Simulation summary

With harmonic transition-state theory on RPBE//rev-vdW-DF2, we obtain for HCOOH(ads) → HCOO(ads) + H(ads) on Rh(111) at a CH$_{2}$CHCH$_{2}$ precoverage of 3.0 nm⁻² (periodic surface cell of 1.01 square nanometres) a log10 of the reverse rate constant in s⁻¹ at 300 °C, per site at unit coverages of 7.2.

Calculations on SiIN(CH$_{3}$)$_{2}$* dissociation to SiN(CH$_{3}$)$_{2}$* and I* on C54-phase TiSi$_{2}$(131) with mixed Si/Ti termination (indexed with a < b < c) with harmonic transition-state theory on r2SCAN+rVV10//rev-vdW-DF2 (remark: the same calculation in rev-vdW-DF2 missed its lab check on barriers) yield a log10 of the reverse rate constant in s⁻¹ at 300 °C, per site at unit coverages of 5.6.

Calculations on the reaction RuCp2* + O* → Ru(Cp)* + cyclo[CH(O)CHCHCHCH]* on Ru(10-15) with harmonic transition-state theory on RPBE//rev-vdW-DF2 (remark: an adsorbate's ring lies on the surface, and has nearly left its metal; only an estimate, as no saddle converged) yield a log10 of the reverse rate constant in s⁻¹ at 300 °C, per site at unit coverages of -9.9.

Calculations on CH$_{3}$CH$_{2}$OH* → CH$_{2}$CH$_{2}$OH* + H* on Mo(110) precovered with 10.7 O/nm² (periodic surface cell of 1.12 square nanometres) with harmonic transition-state theory on RPBE//rev-vdW-DF2 (remark: the layer rearranges into a lower form than its reference; the layer has a lower arrangement that the search missed; the layer rearranges into a higher form than its reference, and a lower one may exist) yield a log10 of the reverse rate constant in s⁻¹ at 300 °C, per site at unit coverages of 6.5.

With harmonic transition-state theory on rev-vdW-DF2, we obtain for the reaction CH2* + O* → CH* + OH* on Ir(100) (remark: this method missed its lab check on barriers) a log10 of the reverse rate constant in s⁻¹ at 300 °C, per site at unit coverages of 1.8.

Calculations on the reaction Al(CH3)3* → Al(CH3)2* + CH3* on Al-terminated RuAl(100) precovered with 1.9 tmm per nm² (1.07 nm² cell, tmm: trimethylenemethane) with harmonic transition-state theory on RPBE//rev-vdW-DF2 yield a log10 of the reverse rate constant in s⁻¹ at 300 °C, per site at unit coverages of 4.1.